Computed values

1. Zr$_{6}$CuBi$_{2}$(10$\bar{1}$0) slab (P$\bar{6}$2m), terminated by Zr over Bi: DFT-r2SCAN work function 3.79 eV
2. Cu3VSe4 (P-43m), (110) surface, ending in half a plane of Cu2Se2 over CuVSe2, from the bulk band edges: DFT-HSE06 electron affinity 3.27 eV
3. CuTi$_{2}$O$_{2}$(PO$_{4}$)$_{2}$(001) slab (P2$_{1}$/c), terminated by Ti over O: DFT-r2SCAN tensile surface stress averaged over directions -0.2 N/m
4. ScGa$_{3}$N$_{4}$(11$\bar{1}$) slab (Cm), terminated by Ga$_{2}$N$_{2}$ over ScGaN$_{2}$, from the bulk band edges: DFT-r2SCAN electron affinity 3.81 eV